With DFT (r2SCAN), we obtain for Cd2SSe in P-1 an a-axis lattice constant of 3.937 Å, a unit cell dimension b of 7.883 Å and a lattice parameter c of 8.811 Å. Calculations on the (101) CuGeSiTi surface in P4/nmm, tetragonal (10.0 Å film) with hybrid DFT (HSE06) yield a work function of 5.1 eV. Calculations on CuAlO2 in Cmcm with DFT (PBEsol) yield an electron band mass of 0.68 m_e. Calculations on a (110) surface slab of AlCuIrNi (about 8 Å thick) with vdW-DF-C09 yield a density of states within about 0.2 eV of the Fermi energy of 0.704 states/eV per atom.